Simulation summary

[SevenNet-0 (machine-learned potential)] Ca4Co4BC3 [I4mm]: volume = 16.9 A^3/atom
[GAM] LaYMg6 [P4/mmm]: volume = 25.3 A^3/atom
[DFT (PBEsol)] Mg4TeS3O16 [P-43m]: volume = 21.4 A^3/atom
[DFT (PBEsol)] Zr3Nb3Au2 [R32]: volume = 18.7 A^3/atom
[DFT (PBEsol)] Hf3Si2 [P4/mbm]: volume = 17.6 A^3/atom
[GFN1-xTB (tight binding)] CGe3 [Pmmn]: volume = 18.1 A^3/atom
[DFT (PBEsol)] CaCo2As2 [I4/mmm]: volume = 15.8 A^3/atom
[DFT (PBEsol)] NiMo3Al2B4 [Cm]: volume = 10.7 A^3/atom